Computed values

Crystal  Space group  Method  V/N [A^3/atom]
CdZnO2  P-4m2  PET-OMAD-S (machine-learned potential)  13.8